Simulation summary

With DFT-r2SCAN, we obtain for the (100) surface of MoPt3Si4 [Pnma] (ending in 2 Si over MoPt3) a surface energy σ of 2.1 J/m2. Calculations on a H interstitial (H$_{i}$) in ErCuS$_2$ [Pnma] with r2SCAN with HSE06 band edges yield a zero-phonon line energy E$_{ZPL}$ for capture of an electron by the defect with charge 0 of 1.48 eV, a relaxation energy for electron capture in charge state 0 of 0.45 eV, an avg. phonon energy (e⁻ capture at q = 0) of 71 meV, a classical energy barrier to non-radiative electron capture by the defect in charge state 0 of 0.59 eV, an emission peak energy for radiative electron capture in charge state 0 of 1.03 eV and an emission linewidth at 300 K for electron capture by the 0 charge state of 0.45 eV. Calculations on YAgZrS$_4$ [Imma] with DFT-r2SCAN yield a calculated band gap of 0.9 eV. Calculations on the (11-20) GaFeF6 surface [R-3, No. 148] (top layer 2 F, then F, from the bulk band edges) with DFT-HSE06 yield an IP of 12.3 eV. With DFT-r2SCAN, we obtain for In on Ga's site next to interstitial H in wurtzite GaN [P63mc] a pair binding energy (In$_{Ga}^{0}$ + H$_{i}^{+1}$ → (In$_{Ga}$-H$_{i}$)$^{+1}$, > 0 is attractive) of 0.17 eV and a pair binding energy (In$_{Ga}^{0}$ + H$_{i}^{-1}$ → (In$_{Ga}$-H$_{i}$)$^{-1}$, > 0 is attractive) of 0.17 eV. With r2SCAN+U, we obtain for a (10-14) slab of ZnMn$_3$O$_7$ [R-3] (O-terminated, with O and Mn beneath, from the bulk band edges) an electron affinity χ of 5.9 eV. With r2SCAN+rVV10 with HSE06 band edges, we obtain for a H interstitial (H$_{i}$) in ordered Bi$_2$Se$_{1.5}$S$_{1.5}$ [Pmc2$_1$] (Δμ at the growth limit of lowest defect ΔH$_f$) a formation energy for E$_F$ in the middle of the band gap of 0.62 eV. Calculations on V$_3$AsN [Cmcm] with DFT-r2SCAN yield an E$_{form}$ of -0.9 eV atom⁻¹. With r2SCAN with HSE06 band edges, we obtain for interstitial Ca (Ca$_{i}$) in CaTe$_2$O$_5$ [P2$_1$/c] (Δμ at the growth limit of lowest defect ΔH$_f$) an E$_{form}$ at the VBM (q = +2) of -1.78 eV and an E$_{form}$ at the VBM (q = 0) of 5.24 eV. Calculations on Se incorporated on the As sublattice (Se$_{As}$) in CaAs [P-62m] (Wyckoff position 4h (1/3, 2/3, 0.22), at the chemical potential limit that most favours the defect) with r2SCAN+rVV10 with HSE06 band edges yield an E$_{form}$ at the VBM (q = -1) of 0.88 eV. Calculations on the N vacancy (V$_{N}$) in BeAl$_2$SiN$_4$ [I-42m] with r2SCAN with HSE06 band edges yield a charge-state transition level (+3/+2) referenced to the VBM of 0.81 eV, a charge-state transition level (+3/+2) under the CBM of 3.88 eV, a charge-state transition level (+2/+1) referenced to the VBM of 1.07 eV, a charge-state transition level (+2/+1) under the CBM of 3.62 eV, a charge-state transition level (+1/0) referenced to the VBM of 4.23 eV and a charge-state transition level (+1/0) under the CBM of 0.46 eV. Calculations on diffusion of interstitial Cu in MgO (singly positive) with CCSD(T) embedded in RPA+ (remark: this method missed its lab check) yield a barrier to long-range migration in 3D of 0.34 eV. With DFT-HSE06, we obtain for Al incorporated on the Ti sublattice (Al$_{Ti}$) in Mg$_2$Ti$_3$O$_8$ [P6$_3$mc] a charge-state transition level (0/-1) referenced to the VBM of 1.27 eV and a charge-state transition level (0/-1) under the CBM of 3.12 eV. Calculations on a (0 1 0) slab of ordered W$_{0.5}$Mo$_{0.5}$ [Cmmm] (WMo-terminated, with WMo beneath) with DFT-r2SCAN yield a mean of the two principal surface stresses (tension positive) of 3.8 N/m. With r2SCAN+U, we obtain for a random alloy of SrV0.75Nb0.25O3 [Pm-3m] a mean nearest-neighbour V–O distance of 1.96 Å and a mean nearest-neighbour Nb–O distance of 1.97 Å. Calculations on a Pd-on-Zn antisite defect (Pd$_{Zn}$) in ZnPdF$_6$ [R-3] with r2SCAN with HSE06 band edges (remark: further charges may be stable) yield a zero-phonon line energy E$_{ZPL}$ for capture of an electron by the defect with charge +1 of 2.02 eV, a relaxation energy for electron capture in charge state +1 of 0.51 eV, an avg. phonon energy (e⁻ capture at q = +1) of 54 meV, a lower limit of the Huang-Rhys parameter for electron capture at q = +1 of 9.5, a classical energy barrier to non-radiative electron capture by the defect in charge state +1 of 1.12 eV and an emission peak energy for radiative electron capture in charge state +1 of 1.51 eV. With DFT-r2SCAN, we obtain for a (1 3 1) slab of Sc$_2$Se$_2$S [C2/m] (S-terminated, with Sc$_4$Se$_4$ beneath) an out-of-plane displacement of outer sulfur atoms (positive away from the slab centre) of 0.15 Å. Calculations on the (100) surface of Sr2Ga2O5 [Pbca] (ending in half a plane of Sr2O2 over Ga, O, O, O, Ga, SrO, SrO, Ga, O, O, O, Ga, Sr2O2 and Ga) with DFT-r2SCAN yield a position of filled surface states above the valence band edge of 0.34 eV and a mean of the two principal surface stresses (tension positive) of -0.2 N/m. With r2SCAN+U, we obtain for the neutral Mo vacancy (V$_{Mo}$) in wolframite-type NiMoO$_4$ (Mo-rich) a total magnetic moment change ΔM of 0.0 μ_B. Calculations on N incorporated on the Se sublattice (N$_{Se}$) in SrLaAgSe$_2$S [Cmcm] (Δμ at the growth limit of lowest defect ΔH$_f$) with r2SCAN+rVV10 with HSE06 band edges (remark: further charges may be stable) yield a formation energy for E$_F$ in the middle of the band gap of 3.69 eV. Calculations on an Al-on-La antisite defect (Al$_{La}$) in LaAlO$_3$ [Cmcm] (on the 8e position, fractional coordinates 0.33, 0, 0) with r2SCAN with HSE06 band edges yield a zero-phonon line energy E$_{ZPL}$ for capture of an electron by the defect with charge +1 of 4.78 eV, a relaxation energy for electron capture in charge state +1 of 1.32 eV, an avg. phonon energy (e⁻ capture at q = +1) of 56 meV, a lower limit of the Huang-Rhys parameter for electron capture at q = +1 of 23.6, a classical energy barrier to non-radiative electron capture by the defect in charge state +1 of 2.26 eV and an emission peak energy for radiative electron capture in charge state +1 of 3.46 eV. With r2SCAN with HSE06 band edges, we obtain for Mg incorporated on the Pr sublattice (Mg$_{Pr}$) in Pr$_2$(HPO$_3$)$_3$·H$_2$O [P2$_1$/c] (4e site (0.32, 0.08, 0.27), in equilibrium with the decomposition products of the host) (remark: further charges may be stable) an E$_{form}$ at the VBM (q = +1) of 4.14 eV, an E$_{form}$ at the VBM (q = 0) of 3.35 eV and an E$_{form}$ at the VBM (q = -1) of 5.10 eV. Calculations on an In-on-Ag antisite defect (In$_{Ag}$) in ordered AgIn$_{0.5}$Al$_{0.5}$Se$_2$ [I-4] (2a (0, 0, 0), allowed μ$_i$ giving the lowest defect ΔH$_f$) with r2SCAN+rVV10 with HSE06 band edges yield an E$_{form}$ at the VBM (q = +2) of -0.94 eV and an E$_{form}$ at the VBM (q = 0) of 1.65 eV. Calculations on Mg on Y's site in BaY4Si5O17 [P21/m] (site 4f at 0.35 0.66 0.02) with r2SCAN with HSE06 band edges yield a number of unpaired electrons (q = 0) of 1 and a number of unpaired electrons (q = -1) of 0.00.